Relaxed structures from a DFT study of cleavage through a sheet of Os on Ru sites in the (0001) plane of Ru (P63/mmc); 3.95 Os per nm² or 1 per 4 primitive cells of the plane, neutral cell, cut between atomic planes 2.13 Å apart

They can include metastable forms, forms that only their symmetry keeps from distorting, and reference structures, such as a clean host or a free molecule. Many lattices were held, and may come from another functional. Learned potentials proposed many of the starting structures, and made any amorphous part.

A slab (1 Os and 31 Ru atoms), relaxed in r2SCAN with the first 8 atoms held:
32
Lattice="5.4084 0 0 2.7042 4.6838 0 0 0 27.4" pbc="T T F"
Ru 1.353 0.78 12.641
Ru 4.058 0.78 12.641
Ru 2.705 3.122 12.641
Ru 5.41 3.122 12.641
Ru 2.705 1.561 14.771
Ru 5.41 1.561 14.771
Ru 4.058 3.903 14.771
Ru 6.762 3.903 14.771
Ru 2.706 1.561 6.346
Ru 5.409 1.561 6.346
Ru 4.058 3.903 6.345
Ru 6.762 3.903 6.346
Ru 1.353 0.78 8.388
Ru 4.058 0.78 8.387
Ru 2.705 3.122 8.388
Ru 5.41 3.122 8.388
Ru 2.705 1.561 10.522
Ru 5.41 1.561 10.522
Ru 4.058 3.903 10.523
Ru 6.762 3.902 10.522
Ru 1.353 0.777 16.891
Ru 4.058 0.78 16.888
Ru 2.708 3.124 16.891
Ru 5.407 3.124 16.891
Ru 2.702 1.563 19.024
Ru 5.413 1.563 19.024
Ru 4.058 3.903 19.028
Ru 6.762 3.899 19.024
Ru 1.353 0.771 21.082
Os 4.058 0.78 21.052
Ru 2.713 3.127 21.082
Ru 5.402 3.127 21.082

A periodic cell of the crystal with a sheet of the guest (OsRu31), relaxed in r2SCAN:
{"group": "P-6m2", "cell": {"a": 5.408, "c": 16.986}, "sites": [["Os", "1c", "1/3", "2/3", 0], ["Ru", "1d", "1/3", "2/3", 0.5], ["Ru", "2g", 0, 0, 0.1257], ["Ru", "2g", 0, 0, 0.3752], ["Ru", "2h", "1/3", "2/3", 0.2501], ["Ru", "3j", 0.3318, 0.1659, 0], ["Ru", "3k", 0.3331, 0.1665, 0.5], ["Ru", "6n", 0, 0.5, 0.3751], ["Ru", "6n", 0.3329, 0.1665, 0.2502], ["Ru", "6n", 0.5003, 0.0006, 0.1249]]}
